First-principles data

bare Mo(110) slab, reacted SnCl4 (split into Sn (on Mo) and 4 × Cl (on Mo)), coverage 0.89 × 10¹⁴ cm⁻²; r²SCAN on r²SCAN+rVV10 geometries (remark: other products may be lower); Φ_(surface+adsorbate) 4.54 eV
amorphous In-Ga-Zn oxide (In:Ga:Zn = 4:2:3), O atom (of a hydroxyl; neighbours Ga at 1.95 Å (which has 3 O), Zn at 2.26 Å (4 O), In at 2.35 Å (5 O); H at 1.022 Å; 1.02 Å from the defect) at interstitial H (charge -1; as a hydroxyl; nearest metals Zn at 2.3 Å, Ga at 2.3 Å, Zn at 2.6 Å, Zn at 2.7 Å and In at 2.7 Å); LAK on r²SCAN geometries (remark: such values missed their lab check; a learned potential made the glass; metals trap two of the electrons, and in HSE06 such forms are almost never as stable as charge +1); oxygen-17 quadrupolar coupling C_Q -2.81 MHz; asymmetry ηQ of the quadrupole coupling tensor 0.27